Computed values

## TlNiInF6 in No. 149
CHGNet 0.3.0 (machine-learned potential) results
K_0: 33 GPa

## AgTlBr2Cl2 in No. 8
PET-OMat-S+D3(BJ) (machine-learned potential) results
K_0: 19 GPa